{"formula": "OH adsorbed on the Ru/Si-terminated (110) facet of RuSi with CsCl-type structure at an Si precoverage of 14.4 per nm²", "case": "0.97 nm² of surface per periodic cell", "xc": "rev-vdW-DF2", "remark": "the surface itself rearranges; an adsorbed state may be short-lived", "net adsorbate charge (Bader partitioning of the electron density) [e]": -0.81, "ΔΦ_ads [eV]": -0.04, "highest-frequency harmonic mode of the adsorbate [cm⁻¹]": 3696}
{"formula": "CoCp(CO)2 adsorbed on hydroxylated wurtzite ZnO(10-10), with 3.0 terminal OH, 3.0 bridging OH and 3.0 H2O per nm²", "case": "molecular adsorption, coverage 0.75 nm⁻²", "xc": "r2SCAN+rVV10", "Bader net charge on the adsorbed molecule or its fragments [e]": 0.03, "shift in the local vacuum level above the surface upon adsorption [eV]": -0.10}
{"formula": "SiH3SiHSiH3 adsorbed on a PtSi(011) slab (axes b < a < c), Si-terminated and precovered with 15.8 Si per nm²", "case": "1.58 nm² of surface per periodic cell", "xc": "rev-vdW-DF2", "remark": "the surface itself rearranges; the layer rearranges into a lower form than its reference; the search may have missed a lower arrangement of the layer", "net adsorbate charge (Bader partitioning of the electron density) [e]": 0.10, "ΔΦ_ads [eV]": -0.04, "highest-frequency harmonic mode of the adsorbate [cm⁻¹]": 2161}
{"formula": "Ta(NH2)(HF)F4* on the N-terminated ε-TaN(10-11) surface", "xc": "rev-vdW-DF2", "remark": "some starts fell apart, so it may be short-lived", "net adsorbate charge (Bader partitioning of the electron density) [e]": -0.88, "ΔΦ upon adsorption (1 adsorbate per 1.12 nm²) [eV]": 0.47}
{"formula": "SiH3SiHSiH3 on the Co/Si-terminated CoSi(100) surface at an initial Si adatom coverage of 13.7 nm⁻²", "case": "1.17 nm² of surface per periodic cell", "xc": "rev-vdW-DF2", "net adsorbate charge (Bader partitioning of the electron density) [e]": 0.05, "ΔΦ_ads [eV]": -0.03, "highest-frequency harmonic mode of the adsorbate [cm⁻¹]": 2150}
{"formula": "SiH3N(CH3)2 adsorbed on Si-terminated NiSi2(111) precovered with 8.7 Cl per nm²", "case": "1.15 nm² of surface per periodic cell", "xc": "rev-vdW-DF2", "remark": "the surface itself rearranges", "net adsorbate charge (Bader partitioning of the electron density) [e]": 0.13, "ΔΦ_ads [eV]": -0.41, "highest-frequency harmonic mode of the adsorbate [cm⁻¹]": 3010}
{"formula": "Ti(CH3)2Cp2 adsorbed on Si-terminated C54-TiSi2(111) precovered with 7.7 CH3 per nm²", "case": "1.82 nm² of surface per periodic cell", "xc": "rev-vdW-DF2", "remark": "the surface itself rearranges", "net adsorbate charge (Bader partitioning of the electron density) [e]": -0.01, "ΔΦ_ads [eV]": 0.08, "highest-frequency harmonic mode of the adsorbate [cm⁻¹]": 3168}
{"formula": "O2/GaSb(110) adsorption system with a bare substrate", "case": "molecular adsorption, coverage 0.63 nm⁻²", "xc": "r2SCAN+rVV10", "remark": "a bond of the surface opens", "Bader net charge on the adsorbed molecule or its fragments [e]": -1.46, "shift in the local vacuum level above the surface upon adsorption [eV]": -0.05, "absolute net spin population of the adsorbate from Hirshfeld analysis [μB]": 0.00}
{"formula": "W(NtBu)2(NMe2)2 adsorbed on a free monolayer of WS2", "case": "coverage 0.72 per nm², intact", "xc": "r2SCAN+rVV10", "Bader net charge on the adsorbed molecule or its fragments [e]": 0.01, "shift in the local vacuum level above the surface upon adsorption [eV]": -0.20}
{"formula": "SiCl2N(CH3)2 adsorbed on Si-terminated HfSi(210) (axes b < c < a)", "xc": "rev-vdW-DF2", "remark": "some starts fell apart, so it may be short-lived", "net adsorbate charge (Bader partitioning of the electron density) [e]": -0.79, "ΔΦ upon adsorption (1 adsorbate per 1.07 nm²) [eV]": 0.02, "highest-frequency harmonic mode of the adsorbate [cm⁻¹]": 3035}
{"formula": "Si(OEt)4 adsorbed on hydroxylated rutile SnO2(110), with 4.7 terminal OH and 4.7 bridging OH per nm²", "case": "molecular adsorption, coverage 0.78 nm⁻²", "xc": "r2SCAN+rVV10", "Bader net charge on the adsorbed molecule or its fragments [e]": 0.04, "shift in the local vacuum level above the surface upon adsorption [eV]": -0.48}
{"formula": "CHC adsorbed on Ru(10-15) with an O precoverage of 8.9 nm⁻²", "case": "1.35 nm² of surface per periodic cell", "xc": "rev-vdW-DF2", "remark": "the layer rearranges into a higher form than its reference, and a lower one may exist; the search may have missed a lower arrangement of the layer", "net adsorbate charge (Bader partitioning of the electron density) [e]": -0.67, "ΔΦ_ads [eV]": -0.12, "highest-frequency harmonic mode of the adsorbate [cm⁻¹]": 3022}
{"formula": "atomic I adsorbed on Si-terminated MnP-type RhSi(011) (axes b < a < c) precovered with 8.8 Cl per nm²", "case": "1.58 nm² cell", "xc": "rev-vdW-DF2", "net adsorbate charge (Bader partitioning of the electron density) [e]": 0.03, "ΔΦ_ads [eV]": -0.12, "highest-frequency harmonic mode of the adsorbate [cm⁻¹]": 137}
{"formula": "InMe3 adsorbed on hydroxylated MgO(111), with 13.1 bridging OH per nm²", "case": "molecular adsorption, coverage 1.09 nm⁻²", "xc": "r2SCAN+rVV10", "Bader net charge on the adsorbed molecule or its fragments [e]": -0.08, "shift in the local vacuum level above the surface upon adsorption [eV]": 1.53}
{"formula": "CH3O adsorbed on Ir(211) with an F precoverage of 12.8 nm⁻²", "case": "1.09 nm² of surface per periodic cell", "xc": "rev-vdW-DF2", "remark": "the layer rearranges into a higher form than its reference, and a lower one may exist", "net adsorbate charge (Bader partitioning of the electron density) [e]": -0.18, "ΔΦ_ads [eV]": -0.66, "highest-frequency harmonic mode of the adsorbate [cm⁻¹]": 3051}
{"formula": "adsorbed Co(CO)3(NO) on the NH-terminated TiN(111) surface, with NH groups occupying all of the next N positions", "case": "molecular adsorption, coverage 1.08 nm⁻²", "xc": "r2SCAN+rVV10", "remark": "an idealized termination", "Bader net charge on the adsorbed molecule or its fragments [e]": -0.24, "change in work function on adsorption (ΔΦ) [eV]": 0.98}